DFT results

PET-OMAD-S+D3(BJ) (machine-learned potential) predicts that YZnAsS (R-3m) has a lowest zone-centre optic mode frequency (negative when imaginary) of 56.92 1/cm.

PBEsol gives the Nb-Ir-Cu-Al compound NbIrCuAl (F-43m) a lowest zone-centre optic mode frequency (negative when imaginary) of 99.45 1/cm.

PET-OMat-S (machine-learned potential) predicts that SiGe (R-3m) (+3% biaxial strain parallel to (11-20)) has a lowest zone-centre optic mode frequency (negative when imaginary) of 56.27 1/cm.

PBEsol gives RuSi2 (ruthenium silicide) (P4/mmm) a lowest zone-centre optic mode frequency (negative when imaginary) of 212.0 1/cm.

PET-OMat-S (machine-learned potential) predicts that SrCaSe6 (strontium calcium selenide) (P-4) has a lowest zone-centre optic mode frequency (negative when imaginary) of 45.92 1/cm.

SevenNet-0 (machine-learned potential) gives In2Ga2AsP3 (R3m) (1 GPa) a lowest zone-centre optic mode frequency (negative when imaginary) of 20.77 1/cm.

HSE06 gives Ba2IrO3 (barium iridium oxide) (Immm) a lowest zone-centre optic mode frequency (negative when imaginary) of 82.74 1/cm.

PET-MAD-S 1.6 (machine-learned potential) gives NbTi5C6 (niobium titanium carbide) (P-3m1) (-1.5% [0001] uniaxial strain) a lowest zone-centre optic mode frequency (negative when imaginary) of 110.3 1/cm.